Formula & Space group & Functional & Remark & Enthalpy of mixing ΔH$_{mix}$ from the F222 end members Ba$_3$NiRu$_2$Ir$_3$As$_6$ and Ba$_3$NiRu$_2$Ir$_3$Sb$_6$ [meV/atom] \\
\hline
Ba$_3$NiRu$_2$Ir$_3$Sb$_2$As$_4$ & P1 & HSE06 & doubtful: it includes the strain energy of another functional's geometry & 13.05 \\
Ba3NiRu2Ir3Sb4As2 & C2 & BEEF-vdW & doubtful: it includes the strain energy of another functional's geometry & 8.804 \\